r2SCAN predicts that FePt₂ (C2/m, monoclinic) has a calculated energy gap of 0.00 eV.
r2SCAN gives YbGa₂ (P6/mmm, hexagonal) a (ρλ)_max (worst transport axis) of 13.9 ×10⁻¹⁶ Ω m².
r2SCAN predicts that Ta₃WRu (Cmcm, orthorhombic) has a mean atomic volume of 16.6 Å^3/atom.
r2SCAN gives BaMgBe₂F₈ (C2/m, monoclinic) an avg. Bader vol. (Ba) of 24.9 Å³, an avg. Bader vol. (Mg) of 4.4 Å³, an avg. Bader vol. (Be) of 1.3 Å³ and an avg. Bader vol. (F) of 15.7 Å³.
r2SCAN gives TiCoP (Pnma) a Co NQCC (absolute value) of 14.6 MHz, a highest Co NQR frequency of 2.96 MHz, an EFG tensor eigenvalue V_zz for P of 1.62 ×10²¹ V/m² and a P quadrupolar asymmetry parameter η_Q of 0.26.
r2SCAN predicts that Mn₅Al₂SiB₂ (P4/mbm, tetragonal) has an average net Bader charge per Mn atom of -0.12 e, an average net Bader charge per Al atom of 1.69 e, an average net Bader charge per Si atom of -0.32 e and an average net Bader charge per B atom of -1.24 e.
r2SCAN+U shifted to the HSE06 gap predicts that Li3Sr2MoO6 (C2/m) has a calculated absorption threshold measured from the band-gap energy of 0.22 eV, a direct absorption edge (α = 10 μm⁻¹) of 3.87 eV, an absorption coefficient at 589 nm from direct transitions of 1.1 per μm and an ideal PCE at 0.5 μm absorber thickness (direct transitions only) of 4.6 %.
r2SCAN+rVV10 gives C₇H₈N₂O₈ (P1̄, triclinic) an electron band mass of 6.50 m_0.
r2SCAN+rVV10 predicts that CrPSe₃ (Pnma, orthorhombic) has an EFG tensor eigenvalue V_zz for Cr of 0.95 ×10²¹ V/m², a Cr quadrupolar asymmetry parameter η_Q of 0.32, a Cr NQCC (absolute value) of 3.43 MHz, a highest Cr NQR frequency of 1.75 MHz, an EFG tensor eigenvalue V_zz for P of -6.63 ×10²¹ V/m² and a P quadrupolar asymmetry parameter η_Q of 0.15.
r2SCAN gives Pr₂SiO₄(CN₂) (P1̄, triclinic) an energy spacing of the two uppermost valence bands of 0.15 eV.
r2SCAN+rVV10 predicts that RbLi₂InCl₆ (R3̄, rhombohedral) has an energy spacing of the two uppermost valence bands of 0.00 eV.
r2SCAN predicts that Hf2Cu2Sn (P4/mbm) has an avg. Bader vol. (Hf) of 15.2 Å³, an avg. Bader vol. (Cu) of 16.7 Å³ and an avg. Bader vol. (Sn) of 23.9 Å³.